We ran HSE on AgCu2InS4 (I-42m) (on the lattice of AgCu2GaS4) and found that its DOS near E_F (about ±0.2 eV) is 0.510 states/eV per atom.
We ran HSE on Ni2PdZn3 (P4/mmm) (on the lattice of Rh2PdZn3) and found that its DOS near E_F (about ±0.2 eV) is 0.359 states/eV per atom.
We ran DFT-LDA on MoAlB4 (Immm) and found that its DOS near E_F (about ±0.2 eV) is 0.306 states/eV per atom.
When Rh5Pb3 (Cmmm) is calculated with r2SCAN+SOC, the DOS near E_F (about ±0.2 eV) is 0.604 states/eV per atom.
We ran v2-sregTM on BaIrF6 (R-3m) (+1.5% biaxial strain in the (11-20) plane) and found that its DOS near E_F (about ±0.2 eV) is 0.749 states/eV per atom, its spin polarization near the Fermi level is -99.39 % and its largest local magnetic moment (spin contribution) is 0.712 Bohr magnetons.
We ran HSE on Ba2N2F (C2/c) (-2% biaxial strain in the (001) plane) (remark: doubtful: a missing or small moment may come from starting with too little spin, or none) and found that its DOS near E_F (about ±0.2 eV) is 0.127 states/eV per atom.
We ran DFT-LDA on rhombohedral Ta2InC (R3m, No. 160) and found that its DOS near E_F (about ±0.2 eV) is 0.377 states/eV per atom and its average band velocity magnitude at E_F is 5.110 10⁵ m/s.
We ran r2SCAN+SOC on tetragonal TiIrRhPb (I-4m2, No. 119) and found that its DOS near E_F (about ±0.2 eV) is 0.367 states/eV per atom and its average band velocity magnitude at E_F is 2.540 10⁵ m/s.
When monoclinic Ta2O3 (C2/c, No. 15) is calculated with WC, the DOS near E_F (about ±0.2 eV) is 0.220 states/eV per atom.
When Heusler MnRh2Sn (Fm-3m) is calculated with HSE12, the DOS near E_F (about ±0.2 eV) is 0.228 states/eV per atom, the spin polarization near the Fermi level is 70.54 % and the largest local magnetic moment (spin contribution) is 4.349 Bohr magnetons.
We ran HSE06+D3(BJ) on rhombohedral Ca2LaN2 (R-3m, No. 166) and found that its DOS near E_F (about ±0.2 eV) is 0.135 states/eV per atom.
When ScPdAuZn (F-43m) is calculated with HSE, the DOS near E_F (about ±0.2 eV) is 0.381 states/eV per atom, the average band velocity magnitude at E_F is 8.719 10⁵ m/s, the G_H is 29.42 GPa, the E_VRH is 81.61 GPa, the elastic stiffness coefficient c11 is 139.3 GPa and the elastic stiffness coefficient c12 is 111.2 GPa.
When hexagonal LiAgTe (P-6m2, No. 187) is calculated with vdW-DF3-opt2, the DOS near E_F (about ±0.2 eV) is 0.075 states/eV per atom.
When rhombohedral LiSmS2 (R-3m, No. 166) (+1.12% shear strain between [0001] and [11-20]) is calculated with GGA-PBEsol, the DOS near E_F (about ±0.2 eV) is 2.211 states/eV per atom, the average band velocity magnitude at E_F is 0.549 10⁵ m/s, the spin polarization near the Fermi level is 100 %, the largest local magnetic moment (spin contribution) is 5.214 Bohr magnetons, the E_strained − E_unstrained is 0.166 meV per atom and the shear component of the stress tensor is 0.235 GPa.
When tetragonal ordered Mg0.5Cd0.5PtIn (P-4m2, No. 115) is calculated with GGA-PBEsol, the DOS near E_F (about ±0.2 eV) is 0.410 states/eV per atom, the G_H is 22.75 GPa, the E_VRH is 63.34 GPa, the elastic stiffness coefficient c11 is 131.3 GPa, the elastic stiffness coefficient c12 is 81.86 GPa and the elastic stiffness coefficient c13 is 80.05 GPa.
When hexagonal BaGe2Sn3 (P6/mmm, No. 191) is calculated with WC, the DOS near E_F (about ±0.2 eV) is 0.469 states/eV per atom.